HSE06 run on Cs2U2O5F2 (space group C2/m, monoclinic) finished: computed band-gap energy = 3.21 eV
r²SCAN run on LiTbCu2P2 (space group P-3m1) finished: Tb 5d projected DOS at the Fermi level (states/eV per Tb atom) = 0.12, Cu 3d projected DOS at the Fermi level (states/eV per Cu atom) = 0.027, P 3p projected DOS at the Fermi level (states/eV per P atom) = 0.061
r2SCAN+U run on K3MgNp2O9 (space group P3m1, trigonal) finished: shortest Np–O bond length = 1.96 Å, shortest Mg–O bond length = 2.10 Å, shortest K–O bond length = 2.88 Å
r²SCAN run on K(H3PO4)(H2PO4) (space group P2_1/c, monoclinic) finished: compression modulus = 18 GPa
r2SCAN shifted to the HSE06 gap run on BaGe(SO4)2 (space group R-3m, rhombohedral) finished: ordinary refractive index at 589 nm = 1.85, refractive index for 589 nm light polarised parallel to the c-axis = 1.84
r2SCAN+rVV10 run on Cs2O2 (caesium peroxide) (space group Immm, orthorhombic) finished: nearest-neighbour O–O distance = 1.49 Å, shortest Cs–O bond length = 2.92 Å
r²SCAN run on CuScSnS3 (space group Cmcm, orthorhombic) finished: cell volume per atom = 19.4 Å³ per atom
r2SCAN+rVV10 run on CaPb2SnCl8 (space group P2/m, monoclinic) finished: electron effective mass along [010] = 0.42 m₀, me* at 16° from c = 0.98 m₀, electron eff. mass (16° off the (100) normal) = 3.7 m₀